Calculated properties

compound; symmetry; theory; energy of mixing from UAs and LaAs in the Fm-3m structure [meV/atom]; Poisson's ratio (Hill average)
As4 La1 U3; Pm-3m, #221; GGA-PBEsol; 54.58; 0.316